Calculated properties

The (0001) facet of P$_4$Pd$_2$Sr$_3$Zn$_2$ (space group P$\bar{3}$m1) was studied in r2SCAN, where its adsorption energy of whole H2S in r2SCAN equals -0.39 eV.

YAg4Al2 (space group I4/mmm) was studied in r2SCAN, where its formation energy equals -0.3 eV/atom.

Within r2SCAN, AuBi$_8$Pd$_3$ (space group R$\bar{3}$) is found to have a density of 11.44 g/cm³, an energy above competing phases of 25 meV/atom, a cohesive energy of 2.97 eV/atom and a states at Fermi level of 0.41 per eV per atom.

Within r2SCAN, Cu$_3$O$_6$Ti (space group C2/m) is found to have a calculated band gap of 0.1 eV.

Within r²SCAN+rVV10, Rb$_2$Te$_3$Zr (space group P2$_1$/c) is found to have a volume of 38 Å³/atom.

BaNaO$_3$Tl (space group Cmcm) was studied in HSE06, where its calculated least direct gap equals 1.84 eV.

The (100) facet of ClCs$_2$HO (space group P2$_1$/m) was studied in band alignment in G0W0 (on r²SCAN's bands), where its ionisation energy by G0W0 at the most stable face equals 6.86 eV and its electron affinity by G0W0 equals 0.25 eV.

Ni2MnTe3 (space group P21/m) was studied in r²SCAN+rVV10, where its barrier to sliding equals 4.97 meV/Å² and its barrier to sliding, at the harder gap if there are two equals 4.97 meV/Å².